{"formula": "wurtzite AlN", "sg": "P63mc", "case": "B on Al's site next to a vacancy of N, charge +2, spin 1/2, about Cs symmetry, nucleus: Al with 3 N at 1.82 to 1.83 Å, 3.45 Å from the atom with the most spin", "xc": "hybrid DFT (HSE06)", "quadrupole coupling constant CQ(²⁷Al) [MHz]": 27.8, "nuclear quadrupole coupling asymmetry η": 0.02, "Voronoi spin population of the atom [electrons]": 0.137, "PAW-sphere s spin population of the atom [electrons]": 0.001, "site-projected net spin of p character (PAW sphere) [electrons]": 0.014, "d-orbital spin population in the atom's PAW sphere [electrons]": 0.006}